Calculated properties

When Os2AlInO8 [P-1, triclinic] is calculated with DFT (LDA) (remark: doubtful), the volume per atom is 11 Å^3/atom.

We ran AM05 on Ga2Te5 [I4/m, tetragonal] (under uniaxial strain of +2.4% in the [001] direction) and found that its volume per atom is 32 Å^3/atom.

When YPdIn [P-62m, hexagonal] is calculated with WC, the volume per atom is 21 Å^3/atom.

When MnAgF6 [R-3, rhombohedral] is calculated with DFT-PBEsol, the volume per atom is 13 Å^3/atom.